[r2SCAN] sulvanite-type Cu3TaTe4 (remark: signs depend on the cell's orientation): NLO coefficient d14 = -27.1 pm/V
[r2SCAN+U] BaLaMnNbO6 (P1), evaluated at temperature T = 300 K: cubic anharmonic force as a percentage of the harmonic force at classical thermal displacements = 15, Γ_4ph as a percentage of Γ_total for heat-carrying phonons = 6, percentage of lattice thermal conductivity from wave-like tunnelling = 16
[r2SCAN] Ti3O3N2 (Cmcm): square root of the a-axis mean-square displacement of N at 298 K = 0.059 angstrom, rms displacement of N along the b axis at 298 K = 0.069 angstrom, square root of the c-axis mean-square displacement (MSD) of N at 298 K = 0.066 angstrom
[r2SCAN+rVV10] FeS6F2 (P-1) (remark: has imaginary modes; without LO-TO splitting): highest Γ-point phonon frequency = 512 1/cm
[r2SCAN+rVV10 and r2SCAN] Bi2Ge2Te5 (R3m): maximum thickness-shear-mode (TSM) coupling coefficient k² = 3.9 %, max. e31,f (clamped film) = 0.80 C/m², largest energy harvesting figure of merit e31,f²/ε = 1.1 GPa
[r2SCAN] BaAs2O6 (P-31m), evaluated at temperature T = 600 K: median phonon mean free path for heat conduction = 8.3 nm, thermal-conductivity-weighted median phonon group velocity = 3.3 km/s, median τ of heat-carrying phonons = 3.6 ps
[r2SCAN] Sr2SmCu2TaO8 (P4/mmm): volume = 12.7 A^3/atom
[r2SCAN+rVV10] NpOCl4 (I4/m), evaluated at temperature T = 300 K: 50% quantile of the κL-weighted phonon frequency distribution for a 100 nm grain size = 62 1/cm, 90% quantile of the κL-weighted phonon frequency distribution for a 100 nm grain size = 454 1/cm